Calculated properties

GW (G0W0@r²SCAN) predicts that a neutral O interstitial defect (O_{i}) in WMo3Se6Te2 in Imm2 (24-atom supercell) has a calculated largest spacing between adjacent energy levels near the Fermi level of 1.171 eV and a calculated energy of the lowest unoccupied state relative to the highest occupied state of 1.171 eV.
vdW-DF2 gives FeRuP2 in C2 a volume per atom of 14 Å3/atom.
DFT-r2SCAN gives a Sb-for-Se substitution (Sb_{Se}) (next to 5 Cd and 1 Mg) in MgCd2Se3 in C2/m (1/18 substitution) a lattice parameter a of 13.29 Å, a b-axis lattice constant of 3.973 Å, a unit-cell parameter c of 11.32 Å, an average of the 6 shortest interatomic distances from the doping site of 2.913 Å and a relative change in volume per atom of 1.494 %.
DFT-r2SCAN gives a P-for-Se substitution (P_{Se}) in CdAl2S3Se in P1 (1/5 substitution) an energy of substitution of 2.1 eV.
PBEsol+DMFT predicts that the (110) surface of TiMnRh2 in P4/mmm (4.3 Å film) has a largest long-lived d-shell local moment in the paramagnetic state of 4.007 Bohr magnetons and a largest unscreened (instantaneous) d-shell local moment of 4.096 Bohr magnetons.
DFT-PBEsol predicts that CdZn4S4Se in I-4m2 has a lowest zone-center optical phonon frequency (negative if imaginary) of 51.00 cm^-1.
PET-OMat-S (machine-learned potential) predicts that Ti6Ir5 in Cmmm has a volume per atom of 16 Å3/atom.
r²SCAN+rVV10 predicts that a free-standing 2D crystal of Sb4Se3Te3 in Cm (thickness of 2 layers) (remark: doubtful) has an E_vac − E_VBM of 5.2 eV.
r²SCAN+SOC predicts that a neutral F monovacancy (V_{F}) (5-fold site) in Cs2HgF5 in P4/mmm (32-atom supercell) has a DOS near EF (about ±0.4 eV) of 0.393 states/eV per atom.
DFT-HSE06 predicts that a neutral Ca monovacancy (V_{Ca}) (5-fold site) in Ca3NbN3 in Cmcm (28-atom supercell) (remark: doubtful) has a calculated largest spacing between adjacent energy levels near the Fermi level of 0.560 eV and a net magnetic moment of the simulation cell (spin only) of 0.000 Bohr magnetons.
PET-OMat-S (machine-learned potential) predicts that ScIrPtZn in F-43m has a volume per atom of 16 Å3/atom.
GW (G0W0@r²SCAN) predicts that Ba7F12Cl2 in P-6 has a calculated largest spacing between adjacent energy levels near the Fermi level of 9.131 eV and a calculated energy of the lowest unoccupied state relative to the highest occupied state of 9.131 eV.
DFT-r2SCAN gives the (1 0 0) facet of MoCoGa in I4mm (film thickness 11.0 Å) a magnetic moment of 0.4 μB per atom.
MACE-MPA-0 (machine-learned potential) gives the (0001) surface of Li2NiO2 in P-3m1 (4.9 Å film) a γ_surf of 0.5 J m⁻².
r²SCAN+SOC gives a neutral Ge monovacancy (V_{Ge}) (site 2 of 3) in ScGe3 in Cmcm (supercell size: 32 atoms, chemical potential limit: Ge-rich) (remark: doubtful: it includes the strain energy of another functional's geometry) an E_f of 1.3 eV.
DFT-HSE06 gives the (0 1 0) facet of URuB4 in Cmmm (film thickness 14.0 Å) a DOS near EF (about ±0.2 eV) of 0.313 states/eV per atom.